Simulation summary

Q: What does rev-vdW-DF2 give for BiGeSbTe4 (Cm) (-3.6% biaxial strain in the (100) plane)?
A: The strain energy is 20.45 meV/atom and the mean in-plane normal stress in the tension-positive convention is -2.739 GPa.

Q: What does SOGGA11 give for IO6SrTl (P312) (-1% uniaxial strain along [1-100])?
A: The strain energy is 0.597 meV/atom and the axial stress under uniaxial loading (tensile positive) is -0.957 GPa.

Task: estimate the PET-OMAD-S (machine-learned potential) result for W3MoO12 (I4mm) (-2.4% uniaxial strain along [100]).
Answer: strain energy 12.02 meV/atom and axial stress under uniaxial loading (tensile positive) -11.42 GPa

Task: estimate the GGA-PBEsol result for hematite (diiron trioxide) (+2.25% shear strain between [11-20] and [0001]) (remark: doubtful).
Answer: strain energy 1.361 meV/atom and shear stress 2.870 GPa

Q: What does r²SCAN+D3(BJ) give for Be2F3I (Cm) (+0.5% uniaxial strain along [010])?
A: The strain energy is 0.109 meV/atom and the axial stress under uniaxial loading (tensile positive) is 0.559 GPa.

Q: What does MACE-MPA-0+D3(BJ) (machine-learned potential) give for BiO3Sc (Cc) (+1.5% uniaxial strain along [001], other dimensions held)?
A: The strain energy is 1.979 meV/atom and the axial stress under uniaxial loading (tensile positive) is 3.034 GPa.

Q: What does GGA-PBEsol give for Ge2Si7Sn3 (P3m1) (-2% biaxial strain in the (11-20) plane)?
A: The strain energy is 8.729 meV/atom and the mean in-plane normal stress in the tension-positive convention is -2.970 GPa.

Task: estimate the MACE-MPA-0 (machine-learned potential) result for La2Ni2Au (Cmmm) (-1.6% biaxial strain in the (001) plane).
Answer: strain energy 3.580 meV/atom and mean in-plane normal stress in the tension-positive convention -1.663 GPa

Task: estimate the MACE-MPA-0 (machine-learned potential) result for Ir3Ru3V2 (R-3m) (+5.4% shear strain between [0001] and [11-20]).
Answer: strain energy 20.84 meV/atom and shear stress 8.662 GPa

Task: estimate the SevenNet-0 (machine-learned potential) result for CoFeNi5Pd4 (Cm) (-1.5% biaxial strain in the (001) plane).
Answer: strain energy 3.261 meV/atom and mean in-plane normal stress in the tension-positive convention -2.820 GPa

Q: What does r²SCAN give for Cs3NbO4 (Imm2) (+0.75% biaxial strain in the (001) plane)?
A: The strain energy is 0.251 meV/atom and the mean in-plane normal stress in the tension-positive convention is 0.325 GPa.

Q: What does GGA-PBEsol give for La8As4Sb3P (I4/mmm) (+1.5% uniaxial strain along [001])?
A: The strain energy is 2.909 meV/atom and the axial stress under uniaxial loading (tensile positive) is 2.089 GPa.